Calculated properties

Within DFT (PBEsol), HfN3TiZr (Imm2) (biaxially strained by +0.75% in the (001) plane) is found to have a calculated band gap of 0.00 eV.
SrAgSH (P4/nmm) (on the lattice of SrAgSF) was studied in BLYP, where its calculated band gap equals 1.43 eV.